compound  symmetry  system  theory  remark  surface energy per unit area [J m-2]
Zr2Ni2Sn  P42/mnm  (100) surface, 10.5 Å film  HSEsol  doubtful: it includes the strain energy of another functional's geometry  2.18
hexagonal Ba3RhC3N3  P63/m, #176  (0001) face, film thickness 11.5 Å  r2SCAN meta-GGA  -  0.58
K3NbO2S2  Fmm2  (110) surface, 17.2 Å film  r2SCAN meta-GGA  -  0.30
BaCuSF  P4/nmm  (100) surface, 4.0 Å film  SevenNet-0 (machine-learned potential)  -  0.40
monoclinic GaAl4As2Sb3  Cm, #8  (010) face, film thickness 6.3 Å  DFT (PBEsol)  -  0.69
Ta5Mo4  I4/mmm  (110) surface, 20.4 Å film  r2SCAN+SOC  doubtful: it includes the strain energy of another functional's geometry  2.79
HfNbInC  P-3m1  (11-20) surface, 4.8 Å film  r2SCAN meta-GGA  -  2.22
monoclinic La8Al2Ge  C2/m, #12  (001) face, film thickness 20.1 Å  HISS  doubtful: it includes the strain energy of another functional's geometry  0.86
Pt4Ni4Ga  I4/mmm  (100) surface, 7.8 Å film  r2SCAN meta-GGA  doubtful  2.29
tetragonal IrPdZnSn  I-4m2, #119  (100) face, film thickness 6.2 Å  DFT (PBEsol)  -  1.41
orthorhombic ScZr4In  Cmmm, #65  (010) face, film thickness 14.1 Å  PET-OMat-S (machine-learned potential)  -  1.58
rhombohedral SnGe3Se3Te  R3m, #160  (11-20) face, film thickness 6.1 Å  DFT (PBEsol)  -  0.42
hexagonal Ti4GeC2Bi  P-6m2, #187  (11-20) face, film thickness 6.3 Å  PET-OMat-S (machine-learned potential)  -  1.67
cubic Mg3Gd  Fm-3m, #225  (110) face, film thickness 7.7 Å  HSE06 hybrid DFT  not the ground state; doubtful: it includes the strain energy of another functional's geometry  0.92
hexagonal RbY2TlS4  P-6m2, #187  (11-20) face, film thickness 4.0 Å  r2SCAN meta-GGA  -  0.52
rhombohedral Zr2TiVN4  R3m, #160  (11-20) face, film thickness 4.6 Å  PET-OMAD-S (machine-learned potential)  -  2.70